DFT results

With PET-OMAD-S (machine-learned potential), we obtain for MgZn5Se2Te4 [P3m1] a VRH shear modulus G of 20.74 GPa, a Young's modulus E in the Hill approximation of 54.55 GPa, an elastic stiffness c11 of 79.64 GPa, an elastic stiffness c12 of 37.96 GPa, an elastic stiffness c13 of 28.47 GPa and an elastic stiffness c33 of 93.78 GPa.